We ran PBE bands corrected to HSE06 with PBE electron-phonon scattering, in energy-diffusion and device equations on a WZ-BP layer (thickness d = 9 µm, doping N = 2 × 10¹⁵ cm⁻³) and found that its breakdown voltage is 617 V and its peak field at breakdown is 0.867 MV/cm.
We ran VASP (mBJ) on a 1.7-µm-thick Ga₄AsP₃ layer doped at 1 × 10¹⁵ cm⁻³ and found that its breakdown voltage is 82.4 V, its electrons' ionisation threshold is 3.42 eV and its electrons' drift velocity at breakdown is 0.627 10⁷ cm/s.
When a 1.65-µm-thick Al₃GaAs₄ layer doped at 1 × 10¹⁵ cm⁻³ is calculated with diode avalanche simulation with ionisation coefficients from HSE06-matched PBE bands and PBE phonons, the breakdown voltage is 66.5 V.
We ran diode avalanche simulation with ionisation coefficients from HSE06-matched PBE bands and PBE phonons on 0.7 µm of Al3InAsP3, doped to 1e15 cm⁻³ and found that its breakdown voltage is 46.8 V.
We ran VASP (mBJ) on a 1-µm-thick GeSi layer doped at 1 × 10¹⁵ cm⁻³ and found that its breakdown voltage is 30.1 V, its electrons' drift velocity at breakdown is 0.781 10⁷ cm/s and its field at which holes ionise 10⁴ times per cm is 0.316 MV/cm.
When 10 µm of 4H-GaN, doped to 1e16 cm⁻³ is calculated with Quantum ESPRESSO (PBE), the breakdown voltage is 1040 V, the log10 of the tunnelling current at breakdown is -0.0324 A/cm² and the holes' ionisation threshold is 2.88 eV.
When hexagonal (2H) AlN of thickness 3 µm and dopant concentration 1·10¹⁶ cm⁻³ is calculated with PBE bands corrected to HSE06 with PBE electron-phonon scattering, in energy-diffusion and device equations, the breakdown voltage is 1940 V and the peak field at breakdown is 6.74 MV/cm.
When 16 µm of 3C-C, doped to 4e15 cm⁻³ is calculated with PBE bands corrected to HSE06 with PBE electron-phonon scattering, in energy-diffusion and device equations, the breakdown voltage is 2610 V.
We ran diode avalanche simulation with ionisation coefficients from HSE06-matched PBE bands and PBE phonons on an InP layer with thickness d = 1.4 µm and doping N = 1.5·10¹⁶ cm⁻³ and found that its breakdown voltage is 59.6 V.
When a 1.15-µm-thick AlGaAs₂ layer doped at 1 × 10¹⁵ cm⁻³ is calculated with VASP (PBE), the breakdown voltage is 37.2 V, the log10 of the tunnelling current at breakdown is -9.35 A/cm², the electrons' drift velocity at breakdown is 0.591 10⁷ cm/s and the field at which holes ionise 10⁴ times per cm is 0.347 MV/cm.
When 10 µm of 2H-Al3GaN4, doped to 2e15 cm⁻³ is calculated with Quantum ESPRESSO (PBE), the breakdown voltage is 3320 V, the peak field at breakdown is 3.53 MV/cm, the log10 of the tunnelling current at breakdown is -8.43 A/cm², the field at which electrons ionise 10⁴ times per cm is 5.21 MV/cm and the electrons' drift velocity at breakdown is 1.02 10⁷ cm/s.
When a 10 µm thick 3C-SiC layer doped at 5 × 10¹⁵ cm⁻³ is calculated with VASP (mBJ), the breakdown voltage is 929 V, the electrons' drift velocity at breakdown is 1.32 10⁷ cm/s and the holes' ionisation threshold is 3.68 eV.
We ran VASP (mBJ) on a 1-µm-thick GaAs layer doped at 1 × 10¹⁵ cm⁻³ and found that its breakdown voltage is 33.3 V and its field at which holes ionise 10⁴ times per cm is 0.341 MV/cm.
We ran diode avalanche simulation with ionisation coefficients from HSE06-matched PBE bands and PBE phonons on 1.7 µm of GaP, doped to 1e15 cm⁻³ and found that its breakdown voltage is 77.3 V.
We ran VASP (PBE) on 0.8 µm of In2AsP, doped to 1e15 cm⁻³ and found that its breakdown voltage is 12.8 V, its log10 of the tunnelling current at breakdown is 6.64 A/cm², its electrons' ionisation threshold is 2.48 eV, its electrons' drift velocity at breakdown is 0.664 10⁷ cm/s and its field at which holes ionise 10⁴ times per cm is 0.201 MV/cm.
When a 0.9-µm-thick Ga₂AsP layer doped at 1 × 10¹⁵ cm⁻³ is calculated with diode avalanche simulation with ionisation coefficients from HSE06-matched PBE bands and PBE phonons, the breakdown voltage is 39.7 V.